Simulation summary

Task: estimate the PBEsol result for ordered Hf0.75Zr0.25O2 (space group Amm2, #38) (-0.8% strain applied along the [100] axis).
Answer: cell parameter a 3.544 Å, lattice parameter b 7.177 Å, unit-cell edge length c 10.30 Å, density 9.565 g/cc, avg. NN distance rNN 2.070 Å and d_min(Zr–first shell) 2.068 Å

Task: estimate the EAM (force field) result for MoSi2-type AlAu2 (space group I4/mmm, #139) (at p = 16 GPa).
Answer: volume 15.4 Å³/atom